Simulation summary

Formula & System & Functional & Remark & Result \\
\hline
nitrogen incorporated in place of oxygen in an amorphous In-Ga-O network (In-to-Ga ratio of 3 to 1) & at an O site originally bonded to Ga at 1.95 Å, In at 2.14 Å, In at 2.26 Å, In at 2.45 Å & DD-PBE0 & a learned potential made the glass; not checked against measurements, and a related check on crystals missed; one site in one model & ΔE for filling V_O with ½N$_{2}$ (q = 0 → -1, E$_{F}$ = E$_{CBM}$, negative if favorable) 0.33 eV; ΔE for filling V_O with ½N$_{2}$ (q = +2 → -1, E$_{F}$ = E$_{CBM}$, negative if favorable) 0.13 eV \\
fluorine incorporated in place of oxygen in an amorphous Ga-Zn-O network (Ga-to-Zn ratio of 2 to 1) & at an O site originally bonded to Ga at 1.89 Å, Ga at 1.93 Å, Ga at 1.96 Å & DD-PBE0 & a learned potential made the glass; not checked against measurements; one site in one model & ΔE for filling V_O with ½F$_{2}$ (q = 0 → +1, E$_{F}$ = E$_{CBM}$, negative if favorable) -4.30 eV; ΔE for filling V_O with ½F$_{2}$ (q = +2 → +1, E$_{F}$ = E$_{CBM}$, negative if favorable) -5.02 eV \\
chlorine-on-oxygen substitutional defect in amorphous indium-gallium-zinc oxide (In:Ga:Zn molar ratio of 2:3:1) & at an O site originally bonded to Ga at 1.84 Å, Ga at 1.85 Å, In at 2.16 Å & HISS & a learned potential made the glass; not checked against measurements; one site in one model & ΔE for filling V_O with ½Cl$_{2}$ (q = 0 → +1, E$_{F}$ = E$_{CBM}$, negative if favorable) -1.84 eV; ΔE for filling V_O with ½Cl$_{2}$ (q = +2 → +1, E$_{F}$ = E$_{CBM}$, negative if favorable) -2.86 eV \\
nitrogen-on-oxygen substitutional defect in amorphous indium-gallium-zinc oxide (In:Ga:Zn molar ratio of 10:1:1) & at an O site originally bonded to Ga at 1.86 Å, In at 2.18 Å, In at 2.24 Å, In at 2.28 Å & HISS & a learned potential made the glass; not checked against measurements, and a related check on crystals missed; one site in one model & ΔE for filling V_O with ½N$_{2}$ (q = 0 → -1, E$_{F}$ = E$_{CBM}$, negative if favorable) -0.68 eV; ΔE for filling V_O with ½N$_{2}$ (q = +2 → -1, E$_{F}$ = E$_{CBM}$, negative if favorable) -0.88 eV \\
nitrogen incorporated in place of oxygen in an amorphous Ga-Zn-O network (Ga-to-Zn ratio of 1 to 1) & at an O site originally bonded to Ga at 1.83 Å, Zn at 1.97 Å, Zn at 2.07 Å, Zn at 2.31 Å & DFT (r2SCAN) & a learned potential made the glass; not checked against measurements, and a related check on crystals missed; one site in one model & ΔE for filling V_O with ½N$_{2}$ (q = 0 → -1, E$_{F}$ = E$_{CBM}$, negative if favorable) -0.11 eV; ΔE for filling V_O with ½N$_{2}$ (q = +2 → -1, E$_{F}$ = E$_{CBM}$, negative if favorable) -1.50 eV \\
fluorine-on-oxygen substitutional defect in amorphous indium-gallium-zinc oxide (In:Ga:Zn molar ratio of 4:2:3) & at an O site originally bonded to In at 2.05 Å, In at 2.10 Å, In at 2.11 Å & HSE06 (relaxed in HSE06) & a learned potential made the glass; not checked against measurements; one site in one model & ΔE for filling V_O with ½F$_{2}$ (q = 0 → +1, E$_{F}$ = E$_{CBM}$, negative if favorable) -4.14 eV; ΔE for filling V_O with ½F$_{2}$ (q = +2 → +1, E$_{F}$ = E$_{CBM}$, negative if favorable) -4.65 eV \\
N on O's site in amorphous In-Ga oxide (In:Ga = 1:2) & at an O site originally bonded to Ga at 1.88 Å, Ga at 1.94 Å, Ga at 2.03 Å, Ga at 2.07 Å & DFT (r2SCAN) & a learned potential made the glass; not checked against measurements, and a related check on crystals missed; one site in one model & ΔE for filling V_O with ½N$_{2}$ (q = 0 → -1, E$_{F}$ = E$_{CBM}$, negative if favorable) 0.47 eV; ΔE for filling V_O with ½N$_{2}$ (q = +2 → -1, E$_{F}$ = E$_{CBM}$, negative if favorable) 0.42 eV \\
fluorine incorporated in place of oxygen in an amorphous In-Zn-O network (In-to-Zn ratio of 1 to 1) & at an O site originally bonded to Zn at 1.86 Å, Zn at 1.88 Å, In at 2.07 Å & DD-PBE0 & a learned potential made the glass; not checked against measurements; one site in one model & ΔE for filling V_O with ½F$_{2}$ (q = 0 → +1, E$_{F}$ = E$_{CBM}$, negative if favorable) -3.76 eV; ΔE for filling V_O with ½F$_{2}$ (q = +2 → +1, E$_{F}$ = E$_{CBM}$, negative if favorable) -5.18 eV \\
fluorine substituting for oxygen in amorphous Ga$_{2}$O$_{3}$ & at an O site originally bonded to Ga at 1.81 Å, Ga at 1.87 Å, Ga at 1.92 Å & DFT (r2SCAN) & a learned potential made the glass; not checked against measurements; one site in one model & ΔE for filling V_O with ½F$_{2}$ (q = 0 → +1, E$_{F}$ = E$_{CBM}$, negative if favorable) -4.04 eV; ΔE for filling V_O with ½F$_{2}$ (q = +2 → +1, E$_{F}$ = E$_{CBM}$, negative if favorable) -4.75 eV \\
N on O's site in amorphous In-Zn oxide (In:Zn = 1:3) & at an O site originally bonded to Zn at 1.93 Å, Zn at 2.02 Å, Zn at 2.03 Å, In at 2.11 Å & DD-PBE0 & a learned potential made the glass; not checked against measurements, and a related check on crystals missed; one site in one model & ΔE for filling V_O with ½N$_{2}$ (q = 0 → -1, E$_{F}$ = E$_{CBM}$, negative if favorable) 0.02 eV; ΔE for filling V_O with ½N$_{2}$ (q = +2 → -1, E$_{F}$ = E$_{CBM}$, negative if favorable) -0.88 eV \\
nitrogen substituting for oxygen in amorphous InGaZnO$_{4}$ & at an O site originally bonded to Zn at 1.97 Å, Ga at 2.01 Å, In at 2.11 Å, In at 2.54 Å & HISS & a learned potential made the glass; not checked against measurements, and a related check on crystals missed; one site in one model & ΔE for filling V_O with ½N$_{2}$ (q = 0 → -1, E$_{F}$ = E$_{CBM}$, negative if favorable) 0.10 eV; ΔE for filling V_O with ½N$_{2}$ (q = +2 → -1, E$_{F}$ = E$_{CBM}$, negative if favorable) -0.93 eV \\
fluorine incorporated in place of oxygen in an amorphous In-Zn-O network (In-to-Zn ratio of 2 to 1) & at an O site originally bonded to Zn at 1.90 Å, In at 2.05 Å, In at 2.08 Å & HSE06 (relaxed in HSE06) & a learned potential made the glass; not checked against measurements; one site in one model & ΔE for filling V_O with ½F$_{2}$ (q = 0 → +1, E$_{F}$ = E$_{CBM}$, negative if favorable) -4.07 eV; ΔE for filling V_O with ½F$_{2}$ (q = +2 → +1, E$_{F}$ = E$_{CBM}$, negative if favorable) -3.59 eV \\
nitrogen-on-oxygen substitutional defect in amorphous indium-gallium-zinc oxide (In:Ga:Zn molar ratio of 2:1:3) & at an O site originally bonded to In at 2.10 Å, In at 2.10 Å, Zn at 2.17 Å, In at 2.26 Å & hybrid DFT (HSE06) & a learned potential made the glass; not checked against measurements, and a related check on crystals missed; one site in one model & ΔE for filling V_O with ½N$_{2}$ (q = 0 → -1, E$_{F}$ = E$_{CBM}$, negative if favorable) 0.68 eV; ΔE for filling V_O with ½N$_{2}$ (q = +2 → -1, E$_{F}$ = E$_{CBM}$, negative if favorable) 1.55 eV \\
N on O's site in amorphous In-Ga-Zn oxide (In:Ga:Zn = 5:1:3) & at an O site originally bonded to Zn at 2.10 Å, In at 2.10 Å, In at 2.12 Å, In at 2.33 Å & hybrid DFT (HSE06) & a learned potential made the glass; not checked against measurements, and a related check on crystals missed; one site in one model & ΔE for filling V_O with ½N$_{2}$ (q = 0 → -1, E$_{F}$ = E$_{CBM}$, negative if favorable) 0.84 eV; ΔE for filling V_O with ½N$_{2}$ (q = +2 → -1, E$_{F}$ = E$_{CBM}$, negative if favorable) 1.28 eV \\
fluorine incorporated in place of oxygen in an amorphous In-Ga-O network (In-to-Ga ratio of 1 to 5) & at an O site originally bonded to Ga at 1.87 Å, Ga at 1.94 Å, In at 2.16 Å & HISS & a learned potential made the glass; not checked against measurements; one site in one model & ΔE for filling V_O with ½F$_{2}$ (q = 0 → +1, E$_{F}$ = E$_{CBM}$, negative if favorable) -3.98 eV; ΔE for filling V_O with ½F$_{2}$ (q = +2 → +1, E$_{F}$ = E$_{CBM}$, negative if favorable) -5.63 eV \\
fluorine incorporated in place of oxygen in an amorphous Ga-Zn-O network (Ga-to-Zn ratio of 1 to 2) & at an O site originally bonded to Ga at 1.85 Å, Zn at 1.97 Å, Zn at 2.02 Å, Zn at 2.12 Å & HISS & a learned potential made the glass; not checked against measurements; one site in one model & ΔE for filling V_O with ½F$_{2}$ (q = 0 → +1, E$_{F}$ = E$_{CBM}$, negative if favorable) -4.33 eV; ΔE for filling V_O with ½F$_{2}$ (q = +2 → +1, E$_{F}$ = E$_{CBM}$, negative if favorable) -5.75 eV \\
Cl on O's site in amorphous In-Zn oxide (In:Zn = 1:5) & at an O site originally bonded to Zn at 1.98 Å, Zn at 2.01 Å, In at 2.16 Å, In at 2.23 Å & hybrid DFT (HSE06) & a learned potential made the glass; not checked against measurements; one site in one model & ΔE for filling V_O with ½Cl$_{2}$ (q = 0 → +1, E$_{F}$ = E$_{CBM}$, negative if favorable) -2.34 eV; ΔE for filling V_O with ½Cl$_{2}$ (q = +2 → +1, E$_{F}$ = E$_{CBM}$, negative if favorable) -2.44 eV \\
fluorine incorporated in place of oxygen in an amorphous In-Zn-O network (In-to-Zn ratio of 1 to 2) & at an O site originally bonded to Zn at 1.88 Å, Zn at 1.92 Å, Zn at 1.94 Å, Zn at 2.12 Å & hybrid DFT (HSE06) & a learned potential made the glass; not checked against measurements; one site in one model & ΔE for filling V_O with ½F$_{2}$ (q = 0 → +1, E$_{F}$ = E$_{CBM}$, negative if favorable) -4.66 eV; ΔE for filling V_O with ½F$_{2}$ (q = +2 → +1, E$_{F}$ = E$_{CBM}$, negative if favorable) -3.87 eV \\
N on O's site in amorphous In-Ga-Zn oxide (In:Ga:Zn = 3:1:2) & at an O site originally bonded to In at 2.08 Å, In at 2.16 Å, In at 2.20 Å, In at 2.28 Å & DD-PBE0 & a learned potential made the glass; not checked against measurements, and a related check on crystals missed; one site in one model & ΔE for filling V_O with ½N$_{2}$ (q = 0 → -1, E$_{F}$ = E$_{CBM}$, negative if favorable) 0.00 eV; ΔE for filling V_O with ½N$_{2}$ (q = +2 → -1, E$_{F}$ = E$_{CBM}$, negative if favorable) -1.36 eV \\
nitrogen incorporated in place of oxygen in an amorphous In-Ga-O network (In-to-Ga ratio of 1 to 1) & at an O site originally bonded to Ga at 1.88 Å, Ga at 1.93 Å, In at 2.17 Å & HSE06 (relaxed in HSE06) & a learned potential made the glass; not checked against measurements, and a related check on crystals missed; one site in one model & ΔE for filling V_O with ½N$_{2}$ (q = 0 → -1, E$_{F}$ = E$_{CBM}$, negative if favorable) 0.27 eV; ΔE for filling V_O with ½N$_{2}$ (q = +2 → -1, E$_{F}$ = E$_{CBM}$, negative if favorable) 0.90 eV \\
F on O's site in amorphous In-Ga-Zn oxide (In:Ga:Zn = 3:1:1) & at an O site originally bonded to Zn at 1.96 Å, Zn at 2.06 Å, In at 2.08 Å, Zn at 2.14 Å & DD-PBE0 & a learned potential made the glass; not checked against measurements; one site in one model & ΔE for filling V_O with ½F$_{2}$ (q = 0 → +1, E$_{F}$ = E$_{CBM}$, negative if favorable) -4.12 eV; ΔE for filling V_O with ½F$_{2}$ (q = +2 → +1, E$_{F}$ = E$_{CBM}$, negative if favorable) -4.68 eV \\
chlorine-on-oxygen substitutional defect in amorphous indium-gallium-zinc oxide (In:Ga:Zn molar ratio of 1:4:1) & at an O site originally bonded to Ga at 1.83 Å, Ga at 1.92 Å, Ga at 2.15 Å & DD-PBE0 & a learned potential made the glass; not checked against measurements; one site in one model & ΔE for filling V_O with ½Cl$_{2}$ (q = 0 → +1, E$_{F}$ = E$_{CBM}$, negative if favorable) -1.15 eV; ΔE for filling V_O with ½Cl$_{2}$ (q = +2 → +1, E$_{F}$ = E$_{CBM}$, negative if favorable) -2.42 eV \\
nitrogen-on-oxygen substitutional defect in amorphous indium-gallium-zinc oxide (In:Ga:Zn molar ratio of 1:1:2) & at an O site originally bonded to In at 2.04 Å, Zn at 2.07 Å, Zn at 2.10 Å, In at 2.17 Å & HISS & a learned potential made the glass; not checked against measurements, and a related check on crystals missed; one site in one model & ΔE for filling V_O with ½N$_{2}$ (q = 0 → -1, E$_{F}$ = E$_{CBM}$, negative if favorable) 0.09 eV; ΔE for filling V_O with ½N$_{2}$ (q = +2 → -1, E$_{F}$ = E$_{CBM}$, negative if favorable) -1.97 eV \\
fluorine incorporated in place of oxygen in an amorphous In-Zn-O network (In-to-Zn ratio of 5 to 1) & at an O site originally bonded to In at 2.04 Å, In at 2.11 Å, In at 2.15 Å & DFT (r2SCAN) & a learned potential made the glass; not checked against measurements; one site in one model & ΔE for filling V_O with ½F$_{2}$ (q = 0 → +1, E$_{F}$ = E$_{CBM}$, negative if favorable) -5.34 eV; ΔE for filling V_O with ½F$_{2}$ (q = +2 → +1, E$_{F}$ = E$_{CBM}$, negative if favorable) -4.30 eV \\
chlorine incorporated in place of oxygen in an amorphous Ga-Zn-O network (Ga-to-Zn ratio of 5 to 1) & at an O site originally bonded to Ga at 1.84 Å, Ga at 1.92 Å, Ga at 1.96 Å & DD-PBE0 & a learned potential made the glass; not checked against measurements; one site in one model & ΔE for filling V_O with ½Cl$_{2}$ (q = 0 → +1, E$_{F}$ = E$_{CBM}$, negative if favorable) -0.94 eV; ΔE for filling V_O with ½Cl$_{2}$ (q = +2 → +1, E$_{F}$ = E$_{CBM}$, negative if favorable) -2.29 eV \\
Cl on O's site in amorphous In2O3 & at an O site originally bonded to In at 2.09 Å, In at 2.14 Å, In at 2.17 Å & DFT (r2SCAN) & a learned potential made the glass; not checked against measurements; one site in one model & ΔE for filling V_O with ½Cl$_{2}$ (q = +2 → +1, E$_{F}$ = E$_{CBM}$, negative if favorable) -0.81 eV \\
fluorine-on-oxygen substitutional defect in amorphous indium-gallium-zinc oxide (In:Ga:Zn molar ratio of 4:1:1) & at an O site originally bonded to Ga at 1.98 Å, In at 2.11 Å, In at 2.23 Å, In at 2.43 Å & HISS & a learned potential made the glass; not checked against measurements; one site in one model & ΔE for filling V_O with ½F$_{2}$ (q = +2 → +1, E$_{F}$ = E$_{CBM}$, negative if favorable) -4.93 eV \\
fluorine-on-oxygen substitutional defect in amorphous indium-gallium-zinc oxide (In:Ga:Zn molar ratio of 1:3:6) & at an O site originally bonded to Ga at 1.87 Å, Ga at 1.95 Å, Zn at 1.99 Å, Zn at 2.33 Å & HSE06 (relaxed in HSE06) & a learned potential made the glass; not checked against measurements; one site in one model & ΔE for filling V_O with ½F$_{2}$ (q = 0 → +1, E$_{F}$ = E$_{CBM}$, negative if favorable) -4.23 eV; ΔE for filling V_O with ½F$_{2}$ (q = +2 → +1, E$_{F}$ = E$_{CBM}$, negative if favorable) -4.32 eV \\